polar Pca2₁ Hf0.5Zr0.5O2 containing Mg on 3.12% of cation sites together with compensating O-site vacancies on 1.56% of O sites, biaxially strained (-3%) (001) film, single Zr16Hf15MgO63 SQS, coherent polarization reversal through the tetragonal structure
functional: DFT (r2SCAN)
remark: not checked against measurements
activation barrier for ferroelectric switching: 54.1 meV per formula unit
total energy change on polarization reversal with the dopant configuration frozen: 14.2 meV per formula unit
spontaneous polarization Ps (half the switched charge along c): 57.4 μC/cm²

neutral He atom interacting with a neutral Kr atom in vacuum, lowest state found, E(AB) − E(A) − E(B)
functional: scalar-relativistic LDA
remark: the same calculation in r2SCAN missed its lab check on noble gases' repulsion below 80 eV
two-body interaction energy at 0.7 Å separation: 71.88 eV
two-body interaction energy at 0.8 Å separation: 47.72 eV
two-body interaction energy at 0.9 Å separation: 33.71 eV
two-body interaction energy at 1 Å separation: 24.56 eV
two-body interaction energy at 1.1 Å separation: 17.88 eV
two-body interaction energy at 1.2 Å separation: 13.05 eV